Simulation summary

Task: estimate the PBE0-D3(BJ) on r2SCAN+rVV10 geometries result for the reaction Si-H + CH3OH → Si-OCH3 + H2 of one molecule with one Si-H bond in hydrogenated amorphous silicon, with 10% H (modelled as H12Si108) (at one 1.49 Å bond picked as typical, with the attacked Si bonded to 1 H and 3 Si, and the leaving H to 1 Si) (remark: the same calculation in r2SCAN+rVV10 missed its lab check on reaction energies; a learned potential made the glass; some cells of the glass have a lower form).
Answer: net reaction energy (zero at infinitely separated molecule and glass, byproduct evolved as free gas, exothermic negative) 0.02 eV

Q: What does HSE give for Ni$_{\mathrm{Si}}$ in zinc-blende Si$_{0.5}$Ge$_{0.5}$ (ordered phase of the alloy, minimum-energy defect configuration at each q) (remark: the same atoms are lower as another defect; the spin is unsure; a charge isn't stable at this strain; not checked against measurements)?
A: The charge transition level ε(+1/0) relative to the VBM at +2% biaxial strain in the (001) plane, most favorable defect orientation is -0.173 eV.

Task: estimate the r2SCAN+rVV10 result for a free-standing (110) film of 4 cation layers cut from α-PbO2-type (Pbcn) SnO2 (indexed on a 4.7 × 5.7 × 5.2 Å cell, with 2 HF taken up on each face per 39 Å² cell) (remark: not checked against measurements; sensitive to the arrangement of H; the k-mesh can miss a band edge).
Answer: mean IE of the two faces 8.97 eV, electron affinity averaged over both surfaces 6.42 eV and computed band gap (counting any surface states) 2.5 eV

Task: estimate the r2SCAN+rVV10 on rev-vdW-DF2 geometries result for an ordered monolayer of the thiol C4H10S (R-SH → RS* + ½ H2, R = butyl) on Al(111) (clean surface) (surface density 3.63 molecules per nm², 1 in each cell) (remark: not checked against measurements; a thicker slab binds a little more weakly).
Answer: monolayer formation energy per molecule from the uncoated substrate and the vapor (negative values favorable) -1.48 eV

Q: What does HSE give for P$_{\mathrm{Si}}$–Al$_{\mathrm{Si}}$ in disilicon dinitride oxide in No. 36 (charge -1, spin 1/2, about C1 symmetry, nucleus: Si with 1 O at 1.62 Å and 3 N at 1.71 to 1.73 Å, 2.98 Å from the atom with the most spin) (remark: this charge is never the stable one; the isotropic part lacks core polarization)?
A: The ²⁹Si A-tensor principal component of least magnitude is -15.5 MHz, the ²⁹Si principal hyperfine coupling constant (intermediate in magnitude) is -15.9 MHz and the ²⁹Si A-tensor eigenvalue of greatest magnitude is -19.5 MHz.

Q: What does r²SCAN give for defect complex of an oxygen vacancy and an added hydrogen atom near the a-Al$_{2}$O$_{3}$/a-SiO$_{2}$ heterointerface (2.6 Å from interface 1 on the amorphous Al$_{2}$O$_{3}$ side) (remark: one site in one model; includes a wider rearrangement of the stack; a lower structure may be missing; the passivant doesn't stay bonded at the defect; its depth differs with its charge; not checked against measurements)?
A: The hydrogen binding energy with respect to interstitial H 2.1 Å into amorphous Al$_{2}$O$_{3}$ (positive = bound), Fermi level at the valence-band maximum of amorphous Al$_{2}$O$_{3}$ is 0.07 eV.

Task: estimate the HSE06-D3(BJ)//r2SCAN+rVV10 with a ωB97M-V cluster correction result for the etch step (*Ge)(*GeH)2Ge• + PF5(g) → (*Ge)(*GeH)2GeF + PF4(g) (the dangling bond taking F from PF5) on H/Ge(110) at a coverage of one H on every top-layer Ge atom (1.36 nm² surface cell) (remark: not checked against measurements).
Answer: energy of reaction for infinitely separated reactants and products 0.78 eV, energy change on forming the adsorbed products from the separated reactants 0.40 eV and E$_{des}$ of the gaseous product 0.38 eV

Q: What does LAK on r2SCAN geometries give for a Zn atom (with a share of the trapped electrons; neighbours O at 1.95 and 2.13 Å; H at 1.64 Å; nearest metal Zn at 2.40 Å; 1.6 Å from the defect) at an O vacancy holding one H (charge -1; as H on metal; the missing O was bonded to 1 Ga and 3 Zn; nearest metals Zn at 1.6 Å, Zn at 2.2 Å, Zn at 2.2 Å, Ga at 2.3 Å and Zn at 3.3 Å) in amorphous Ga-Zn-O with Ga:Zn = 1:5 (remark: such values missed their lab check; a learned potential made the glass; it may ionize in a larger cell; metals trap two of the electrons, and in HSE06 such forms are almost never as stable as charge +1)?
A: The zinc-67 quadrupolar coupling C_Q is 24.5 MHz and the electric field gradient asymmetry parameter is 0.49.

Task: estimate the rev-vdW-DF2 result for Mo(CH2CHCH2)Cp(CO)2 adsorbed on Mo(321) precovered with 1.8 (Cp) per nm² (surface cell area 1.67 nm²) (remark: an adsorbate's ring lies on the surface, and has nearly left its metal; it may split as it lands).
Answer: nearest-neighbor distance from adsorbate Mo to surface Mo 2.59 Å, shortest adsorbate-to-substrate C–Mo bond distance 2.10 Å, shortest adsorbate-to-substrate H–Mo bond distance 1.92 Å, shortest adsorbate-to-substrate O–Mo bond distance 2.12 Å, length of the longest C-H bond within the adsorbed species 1.23 Å and length of the longest Mo-C bond within the adsorbed species 2.53 Å

Q: What does harmonic transition-state theory on optB88-vdW//rev-vdW-DF2 give for the reaction CH3NCH2* → CH2NCH2* + H* on Al-terminated Ni2Al3(10-11) (remark: the same calculation in rev-vdW-DF2 missed its lab check on barriers)?
A: The base-10 logarithm of the forward reaction rate constant in s⁻¹ at 200 °C is 6.2, the base-10 logarithm of the forward reaction rate constant in s⁻¹ at 300 °C is 7.4, the base-10 logarithm of the forward reaction rate constant in s⁻¹ at 400 °C is 8.2, the log10 of the reverse reaction rate per site in s⁻¹ at unit coverages and 300 °C is 7.8 and the log10 of the probability of reaction per surface impingement from the gas at 300 °C is 0.0.

Task: estimate the r²SCAN result for a Ga atom (bonded to 5 O; 3.65 Å from the defect) at interstitial H (charge +1; as a hydroxyl; nearest metals In at 2.6 Å, In at 2.8 Å, In at 2.8 Å, Ga at 3.3 Å and In at 3.6 Å) in amorphous In-Ga-O with In:Ga = 2:1 (remark: not checked against measurements; a learned potential made the glass; without the cell's charged background, about 0.2 eV higher per unit of positive charge; with the core hole its sign may differ).
Answer: Ga 1s binding energy shift in the initial-state approximation, relative to the Ga mean in the pristine film -0.23 eV and initial-state contribution to the Ga 1s binding energy shift, referenced to the same atom with no defect present 0.20 eV

Task: estimate the rev-vdW-DF2 result for an ordered monolayer of the thiol C12H23F3S (R-SH → RS* + ½ H2, R = 12,12,12-trifluorododecyl) on Ir(111) (clean surface) (surface density 3.14 molecules per nm², 1 in each cell) (remark: this kind of calculation missed its lab check; such tilts were far too large).
Answer: angle between the chain axis and the surface normal 56 degrees

Q: What does r2SCAN+rVV10 give for a shorted capacitor of polar (Pca21) Hf0.5Zr0.5O2 (111) between Pt(111) electrodes (6 cation planes thick, ordered alloy, fcc Pt strained to fit the film, abrupt single-domain model, polarization counted from cubic fluorite, with 1 O added for each outermost cation at its top interface, polarized away from the top interface) (remark: not checked against measurements; an electrode reconstructed; an electrode reconstructed in the reference capacitor)?
A: The Φ$_{n}$(top interface) − Φ$_{n}$(stoichiometric top interface) is 0.66 eV.

Q: What does r2SCAN+rVV10 with HSE06 band edges give for interstitial Ti in 2H-MoSe2 in P63/mmc (remark: a lower state may be missing; less sure for a partly filled d or f shell)?
A: The (2+/+) level relative to the valence band maximum is 0.94 eV and the (2+/+) level's depth below the conduction band minimum is 0.45 eV.

Q: What does transition-state theory with Eckart tunneling on PBE0-D3(BJ)//ωB97X-D3(BJ) give for the gas-phase silylation Ti(N(CH3)2)2Cl2 + Si2H6 → Ti(N(CH3)2)(SiH3)Cl2 + SiH3N(CH3)2 (remark: not checked against measurements)?
A: The log10 k at 100 °C (high-pressure limit, k in cm³ molecule⁻¹ s⁻¹) is -30.6, the log10 k at 200 °C (high-pressure limit, k in cm³ molecule⁻¹ s⁻¹) is -27.6, the log10 k at 300 °C (high-pressure limit, k in cm³ molecule⁻¹ s⁻¹) is -25.6 and the log10 k at 400 °C (high-pressure limit, k in cm³ molecule⁻¹ s⁻¹) is -24.1.

Q: What does PBE0-D3(BJ) on a saddle from the learned potential OrbMol-v2 give for the gas-phase oxidative addition MoCp2 + N2H4 → Mo(NH2)2Cp2 (remark: not checked against measurements; DFT didn't confirm this saddle)?
A: The singlet TS electronic energy with respect to the isolated reactants is 164.9 kJ/mol and the triplet transition-state electronic energy versus separated reactants is 195.6 kJ/mol.

Q: What does HSE06-D3(BJ) on r2SCAN+rVV10 geometries give for one S atom on free-standing monolayer h-BN with a four-atom hole (one N and its three neighbours) whose 6 rim atoms each carry one H (at its deepest site)?
A: The computed E$_{LUMO}$ − E$_{HOMO}$ at Γ (74 sheet atoms per periodic cell) is 4.55 eV.

Q: What does r2SCAN with half a core hole give for an O atom (neighbours Ga at 1.83 Å (which has 5 O), Ga at 1.85 Å (5 O), In at 2.35 Å (7 O)) in amorphous InGaZnO_x (In/Ga/Zn molar ratio 1/4/1) (pristine structure from quench run 5, 1 eV line broadening, absolute energy scale set by the measured peak of ZnO) (remark: such values missed their lab check; a learned potential made the glass)?
A: The O K-edge onset energy (σ = 0.25 Mb) is 532.46 eV, the center of gravity of the O K-edge absorption from 528 to 548 eV is 539.21 eV, the 1st peak energy in O K-XANES (of 5 peaks) is 533.9 eV, the O K-edge absorption peak energy (2nd of 5 peaks) is 536.4 eV, the O K-edge photoabsorption peak location (no. 3 of 5) is 538.2 eV and the oxygen K-edge absorption peak energy (4th of 5 peaks) is 540.1 eV.

Q: What does transition-state theory with Eckart tunneling on ωB97M-V//ωB97X-D3(BJ) give for the gas-phase ligand exchange W(CH3)6 + SiH2Cl2 → W(CH3)5Cl + SiH2ClCH3 (remark: not checked against measurements)?
A: The common logarithm of the limiting high-pressure reaction probability per collision at 100 °C is -25.8, the common logarithm of the limiting high-pressure reaction probability per collision at 200 °C is -21.8, the common logarithm of the limiting high-pressure reaction probability per collision at 300 °C is -19.2 and the common logarithm of the limiting high-pressure reaction probability per collision at 400 °C is -17.4.

Task: estimate the PBEsol on rescaled r2SCAN geometries result for C at a vacancy trap on the B sublattice of tantalum diboride in No. 191 (3 B in the C coordination shell, counting B vacancy formation relative to pure B, C supplied by CH$_{4}$ with loss of H$_{2}$) (remark: not checked against measurements; the real crystal is probably full of vacancies, unlike this ideal one).
Answer: E$_{sol}$ (no ZPE) 4.13 eV and energy of dissolution (r2SCAN ZPVE included) 3.56 eV

Q: What does HSE give for O on P's site next to interstitial H in zinc-blende GaP in F-43m (charge +1, spin 1/2, about Cs symmetry, nucleus: P with 4 Ga at 2.33 to 2.36 Å, 2.33 Å from the atom with the most spin, mean of 2 alike) (remark: this charge is never the stable one; the isotropic part lacks core polarization)?
A: The weakest principal phosphorus-31 hyperfine coupling is 29.7 MHz, the intermediate-magnitude principal value of the ³¹P hyperfine tensor is 33.1 MHz and the ³¹P HFC A$_{zz}$ (principal value of largest magnitude) is 77.0 MHz.

Q: What does HSE06 on r2SCAN+rVV10 geometries give for polar orthorhombic (Pca21) ZrO2 with Sr on 6.25% of the cation sites and compensating vacancies on 3.12% of the O sites (clamped to the polar phase's (001) plane at -2% biaxial strain, in its own lowest orientation, one quasi-random Zr30Sr2O62 cell) (remark: not checked against measurements)?
A: The energy relative to the polar o-phase (Pca2_1) film is -21.8 meV per formula unit.

Q: What does DD-PBE0 on HSE06 geometries give for P$_{\mathrm{In}}$ in zinc-blende indium monophosphide in No. 216 (q = +1, S = 1/2, approximately C_3v symmetry) (remark: its structure isn't quite that of the measured centre)?
A: The total spin population on the In atoms is 0.15 electrons and the total spin population on the P atoms is 0.85 electrons.

Q: What does rev-vdW-DF2 give for the band of the Si-O stretch of OH bonded to La and Si (mixed with the Si-O stretch of OH bonded to Si; the lower in wavenumber of 2 such; one mode per cell) at the reacting site after the step La-O-H* + HfCl4 → La-O-HfCl3* + HCl (earlier: LaCp3 binds at O-H and loses Cp as CpH, then H2O replaces the grafted group's Cp with OH, releasing CpH (twice)) on α-cristobalite SiO$_{2}$(101) surface with 4.9 single silanol groups per nm² (cell area 1.6 nm²) (remark: such values missed their lab check in r2SCAN+rVV10; the product may have lower forms)?
A: The harmonic wavenumber is 855 cm⁻¹.